Within PBEsol at r2SCAN's lattice, Ti on Hf's site next to interstitial H in HfO2 (space group Pca21) (charge -3, C1 symmetry, local vibrational mode: the 3rd highest of 3) is found to have a harmonic frequency of 1016 1/cm. A gain peak (mostly the rock of CH3 bonded to N; the highest in wavenumber of 3 such) in the infrared difference spectrum (after less before, reacting groups only, field normal to the surface, 20 cm-1 line width) of the step Hf(NMe2)4 → Hf(NMe2)3* + NMe2* on pristine AlN(10-10) (in-plane cell area of 0.9 nm²) was studied in r2SCAN+rVV10 (remark: the product may have lower forms), where its harmonic vibrational frequency equals 1275 1/cm. Within r2SCAN+rVV10, the band of the symmetric C-H stretch of CH3 bonded to C (3 modes per cell) at the reacting site after the step N-H* + Hf(NEtMe)4 → N-Hf(NEtMe)3* + HNEtMe on Si(100)-2×1 saturated with one NH<sub>2</sub> and one H per dimer (NH<sub>2</sub> groups aligned on one side of the row) (in-plane cell area of 1.2 nm²) (remark: the product may have lower forms) is found to have an intensity-weighted average harmonic wavenumber of 3004 1/cm, a Morse estimate of the anharmonic vibrational wave number of 2874 1/cm and a harmonic freq. (deuterated, H → D) of 2159 1/cm. Within PBEsol at r2SCAN's lattice, N incorporated on the O sublattice complexed with In incorporated on the Sn sublattice in romarchite (OSn) (charge 0, Cs symmetry, local vibrational mode: the 2nd highest of 2) (remark: its lab check passed, but had no case like this) is found to have a harmonic frequency of 553 1/cm. Within r2SCAN+rVV10, the band of the skeletal bend at Si bonded to C, N and two O (mixed with the skeletal bend at CH bonded to two C; the 3rd highest in wavenumber of 3 such; one mode per cell) at the reacting site after the step N-H* + SiPh(OMe)3 → N-SiPh(OMe)2* + MeOH on β-Si<sub>3</sub>N<sub>4</sub>(0001) (NH<sub>2</sub>: 6.0 nm⁻², NH: 6.0 nm⁻²) (in-plane cell area of 1.5 nm²) (remark: such values missed their lab check in r2SCAN+rVV10; the product may have lower forms; less sure, as it couples to atoms that were held) is found to have a harmonic vibrational frequency of 397 1/cm and a harmonic freq. (deuterated, H → D) of 376 1/cm. Within DFT (PBEsol), the band of the umbrella of CH3 bonded to C (mixed with the wag of CH2 bonded to C and N; 2 modes per cell) at the reacting site after the step O-H* + SiMe3(NEt2) → O-SiMe2(NEt2)* + CH4 on SiO<sub>2</sub>(101) (α-cristobalite, 4.9 single silanols/nm²) (in-plane cell area of 1.6 nm²) (remark: such values missed their lab check in r2SCAN+rVV10; the product may have lower forms) is found to have an intensity-weighted average harmonic wavenumber of 1341 1/cm. P incorporated on the C sublattice complexed with Mg incorporated on the Si sublattice in 4H-CSi (4H polytype, charge 0, Cs but nearly C3v symmetry, local vibrational mode: the highest of 4, mostly of atoms other than the defect's Mg) was studied in r2SCAN meta-GGA (remark: may lie within the host's longitudinal optical band), where its harmonic frequency equals 970 1/cm. Within DFT (PBEsol), the band of the skeletal bend at CH2 bonded to C and two Ru (mixed with the symmetric Ru-C stretch of CH2 bonded to C and two Ru; one mode per cell) at the reacting site after the step Et* → CH2=CH2* + H* (earlier: Et is adsorbed alone) on bare Ru(0001) (1.0 nm² cell) (remark: such values missed their lab check in r2SCAN+rVV10; the product may have lower forms) is found to have a harmonic vibrational frequency of 475 1/cm. Within r2SCAN+rVV10, the band of the O-H stretch of OH bonded to Al (the lower in wavenumber of 2 such; one mode per cell) at the reacting site before the step O-H* + HfCl4 → O-HfCl3* + HCl on a-Al<sub>2</sub>O<sub>3</sub> (7.2 OH/nm²) (in-plane cell area of 1.1 nm²) (remark: such values missed their lab check in r2SCAN+rVV10; one small patch, and a learned potential made the glass; other bonds also changed, which the equation doesn't show) is found to have a harmonic vibrational frequency of 3850 1/cm, a Morse estimate of the anharmonic vibrational wave number of 3665 1/cm and a harmonic freq. (deuterated, H → D) of 2803 1/cm. Within DFT (PBEsol), the band of the bend of CH bonded to two C and O (mixed with the C-C stretch of CH3 bonded to C; the lower in wavenumber of 2 such; one mode per cell) at the reacting site after the step AlMe2(OiPr) → AlMe(OiPr)* + Me* on pristine Mo(110) (in-plane cell area of 1.1 nm²) (remark: such values missed their lab check in r2SCAN+rVV10; the product may have lower forms) is found to have a harmonic vibrational frequency of 1245 1/cm. Within RPBE, interstitial H complexed with Mo incorporated on the W sublattice in 2H-Se<sub>2</sub>W (2H polytype, at the measured lattice, charge 0, C2v symmetry, local vibrational mode: the highest of 3) is found to have an ω<sub>harm</sub> (72-site cell, 1 k-point) of 1262 1/cm. B on Ga's site next to Sn on Ga's site in wurtzite GaN (space group P63mc) (charge +1, C1 symmetry, local vibrational mode: the 2nd highest of 7) was studied in PBEsol at r2SCAN's lattice (remark: may lie within the host's longitudinal optical band), where its harmonic frequency equals 746 1/cm. Within rev-vdW-DF2, the band of the rock of CH2 bonded to C and Zn (one mode per cell) at the reacting site after the step ZnEt2 → ZnEt* + Et* on bare Rh(111) (1.0 nm² cell) (remark: such values missed their lab check in r2SCAN+rVV10; the product may have lower forms) is found to have a harmonic vibrational frequency of 603 1/cm. Within RPBE at r2SCAN's lattice, C on P's site next to P on In's site in zinc-blende InP (space group F-43m) (charge +1, C3v symmetry, local vibrational mode: the 3rd highest of 8 found about its light atoms) (remark: further local modes may be missing; may lie within the host's longitudinal optical band) is found to have an ω<sub>harm</sub> (64-site cell, 1 k-point) of 346 1/cm. Within r2SCAN meta-GGA, the O self-interstitial complexed with interstitial H in A-La<sub>2</sub>O<sub>3</sub> (charge +1, at a 6-fold site of O, C1 symmetry, local vibrational mode: the highest of 4, mainly a stretch of O-H) is found to have a harmonic frequency of 3519 1/cm, a harmonic frequency with the defect's H replaced by D of 2566 1/cm and a ¹⁸O-labelled mode wavenumber in the harmonic approximation (label replacing one ¹⁶O at 0.97 Å from the H of the defect) of 3507 1/cm. The band of the bend of OH bonded to Ga and In (mixed with the bend of OH bonded to two Zn; the lower in wavenumber of 2 such; one mode per cell) at the reacting site before the step O-H* + HfCl4 → O-HfCl3* + HCl on a-InGaZnO<sub>4</sub> (6.9 OH/nm²) (in-plane cell area of 1.2 nm²) was studied in DFT (PBEsol) (remark: such values missed their lab check in r2SCAN+rVV10; one small patch, and a learned potential made the glass), where its harmonic vibrational frequency equals 837 1/cm. Within HSE06 at r2SCAN's lattice, interstitial H complexed with Hf incorporated on the Ge sublattice in α-quartz GeO<sub>2</sub> (charge +1, C1 symmetry, local vibrational mode: the 3rd highest of 3, mostly of atoms other than the defect's H, in a phonon gap) (remark: its lab check passed, but had no case like this; may lie within the host's longitudinal optical band) is found to have a harmonic frequency of 653 1/cm. Within DFT (PBEsol), the band of the skeletal bend at N bonded to two C and two W (mixed with the rock of CH3 bonded to N; symmetric W-N stretch of N bonded to two C and two W; the higher in wavenumber of 2 such; one mode per cell) at the reacting site after the step SiMe3(NMe2) → SiMe3* + NMe2* on O-covered W(110) (2×1, 0.5 ML, threefold hollows) (in-plane cell area of 1.1 nm²) (remark: such values missed their lab check in r2SCAN+rVV10; the product may have lower forms) is found to have a harmonic vibrational frequency of 525 1/cm. Within DFT (PBEsol), the band of the antisymmetric deformation of CH3 bonded to Si (mixed with the antisymmetric deformation of CH3 bonded to N; umbrella of CH3 bonded to N; 7 modes per cell) at the reacting site after the step SiMe3(NMe2) → SiMe3* + NMe2* on pristine GaAs(110) (in-plane cell area of 1.4 nm²) (remark: the product may have lower forms) is found to have an intensity-weighted average harmonic wavenumber of 1366 1/cm.